First-principles data

We ran LAK on TaNbRu2 (Pmmm) and found that its density of states within about 0.2 eV of the Fermi level is 0.984 states/eV per atom and its mean Fermi velocity is 4.408 10⁵ m/s.
We ran RPBE on Hg2STe (R3m, no. 160) and found that its density of states within about 0.2 eV of the Fermi level is 0.051 states/eV per atom.
We ran MS2 on a nanosheet of Ti2SSe3 and found that its density of states within about 0.2 eV of the Fermi level is 0.195 states/eV per atom.
We ran DFT (PBEsol) on a nanosheet of hafnium vanadium selenide (HfVSe4) and found that its density of states within about 0.2 eV of the Fermi level is 0.460 states/eV per atom, its spin polarisation near the Fermi level is 71.72 % and its largest spin moment on one atom is 1.160 μB.